Computed values

Within r2SCAN meta-GGA, the neutral V_Bi defect in BiSc2NaO6 (R3, rhombohedral) (40-site supercell) is found to have a net spin moment of the cell of 5 μB and a largest spin moment on one atom of 0.774 μB.

A neutral vacant Pd site in monoclinic Hf<sub>3</sub>Pd<sub>4</sub>Ge<sub>2</sub>Si<sub>2</sub> (No. 12) (calculated in a cell of 33 atoms) was studied in vdW-DF-C09, where its density of states within about 0.4 eV of the Fermi level equals 0.352 states/eV per atom.

cubic Ni<sub>7</sub>Ge (No. 225) was studied in optB88-vdW, where its density of states within about 0.4 eV of the Fermi level equals 1.291 states/eV per atom, its spin polarisation near the Fermi level equals -36.95 % and its largest spin moment on one atom equals 0.519 μB.

Within PET-MAD-S 1.6 (machine-learned potential), a (11-20)-oriented trigonal TiNbCAs surface (No. 164) (6.5 Å thick film) is found to have a surface energy of 2.38 J/m².

monoclinic MnCu<sub>3</sub>Fe<sub>2</sub>Ge<sub>6</sub> (No. 12) was studied in GGA-PBEsol, where its net moment equals 0.25 μB per atom.

Within HSE12s, the (110) surface of RuRhAlSi (F-43m) (4.2 Å film) is found to have a work function of 4.74 eV.

monoclinic Cd<sub>2</sub>Hg<sub>2</sub>ZnS<sub>5</sub> (No. 8) was studied in HSE06 hybrid DFT, where its shortest distance between two atoms equals 2.355 Å.

A Te-for-I substitution (site 3 of 4) in triclinic HgI<sub>2</sub>Cl (No. 1) (1 in every 16 substituted) was studied in HISS, where its calculated widest gap near the Fermi level equals 1.857 eV, its calculated gap between filled and empty levels equals 1.857 eV, its net spin moment of the cell equals 1 μB and its largest spin moment on one atom equals 0.447 μB.

a (1 0 0)-oriented tetragonal U<sub>2</sub>Pt<sub>2</sub>In surface (No. 136) (11.1 Å thick film) was studied in r2SCAN meta-GGA (remark: doubtful: it includes the strain energy of another functional's geometry), where its surface energy equals 1.54 J/m².

Within r2SCAN+D3(BJ)-ATM, a Cl-for-Se substitution (site 1 of 2) in rhombohedral Y<sub>8</sub>C<sub>3</sub>NSe<sub>4</sub> (No. 166) (1 in every 8 substituted) is found to have a density of states within about 0.4 eV of the Fermi level of 0.211 states/eV per atom.

Within r2SCAN meta-GGA, a (1 1 0)-oriented tetragonal HfTiAuCu surface (No. 99) (4.6 Å thick film) is found to have a mean distance to the nearest neighbour of 2.614 Å, a distance between the film's outermost nuclei of 2.532 Å and a shortest distance between two atoms of 2.613 Å.

A neutral vacant U site in rhombohedral UCaO<sub>4</sub> (No. 166) (calculated in a cell of 24 atoms) was studied in HSE06 hybrid DFT, where its calculated gap between filled and empty levels equals 0.000 eV, its net spin moment of the cell equals 6 μB and its largest spin moment on one atom equals 0.791 μB.

Within r2SCAN meta-GGA, a (11-20) slab of Pt<sub>2</sub>Al<sub>3</sub> (thickness ≈ 8 Å) (remark: doubtful: the k-mesh, or the interpolation on it, may be too coarse) is found to have a work function of 4.86 eV.

a (11-20)-oriented trigonal TaWMo<sub>2</sub>P<sub>4</sub> surface (No. 156) (6.4 Å thick film) was studied in GGA-PBEsol, where its density of states within about 0.2 eV of the Fermi level equals 0.843 states/eV per atom.

monoclinic Pt<sub>8</sub>Zn<sub>3</sub> (No. 12) was studied in r2SCAN meta-GGA, where its density of states within about 0.4 eV of the Fermi level equals 0.744 states/eV per atom.

Within r2SCAN meta-GGA, trigonal Li<sub>2</sub>CuAs (No. 164) is found to have a density of states within about 0.4 eV of the Fermi level of 0.067 states/eV per atom.

A neutral vacant Mn site in monoclinic RaMn<sub>2</sub>O<sub>3</sub> (No. 12) (calculated in a cell of 36 atoms) was studied in DD-PBE0, where its calculated widest gap near the Fermi level equals 2.167 eV, its calculated gap between filled and empty levels equals 2.167 eV, its net spin moment of the cell equals 3 μB and its largest spin moment on one atom equals 4.190 μB.

The (11-20) surface of Ti2Ta2Ru3Cu (R3m) (8.7 Å film) was studied in r2SCAN meta-GGA, where its density of states within about 0.2 eV of the Fermi level equals 0.664 states/eV per atom.

Within DFT-LDA, monoclinic InAl<sub>3</sub>As<sub>3</sub>Sb (No. 6) is found to have a calculated widest gap near the Fermi level of 0.610 eV and a calculated gap between filled and empty levels of 0.610 eV.

H substituting for C (4-fold site) in Al6C3N2 (R-3m) (1 in 9) was studied in HSE06 hybrid DFT, where its calculated widest gap near the Fermi level equals 1.183 eV and its calculated gap between filled and empty levels equals 0.000 eV.

orthorhombic Ti<sub>3</sub>Ru (No. 71) was studied in r2SCAN+rVV10, where its volume equals 15.5 Å³ per atom.

Within HSE06 hybrid DFT, a Cd-for-Au substitution (site 3 of 4) in trigonal Au<sub>4</sub>In<sub>3</sub>Sb<sub>3</sub> (No. 156) (25% Cd doping) is found to have a density of states within about 0.4 eV of the Fermi level of 0.366 states/eV per atom.

A neutral Ag-on-Sn antisite in Nb4AgSnC2 (P-6m2) (32-atom cell, from the pure elements) was studied in GGA-PBEsol, where its defect formation energy equals 0.13 eV.

rhombohedral Sc<sub>4</sub>Pd<sub>2</sub>AuGa (No. 166) was studied in GGA-PBEsol, where its lowest optical phonon at the zone centre (negative if imaginary) equals 36.60 cm⁻¹.